Calculated properties

We ran DFT (r2SCAN) on Ba3Co(CN)3 (space group P63/m) (at 300 K) and found that its phonon thermal conductivity parallel to c is 4.7 W/m-K.
We ran r2SCAN+rVV10 with HSE06 band edges on MgAl₂O₄(100)/SrO(100) and found that its VBM of MgAl₂O₄ relative to SrO is -1.14 eV and its CBM of MgAl₂O₄ relative to SrO is 1.35 eV.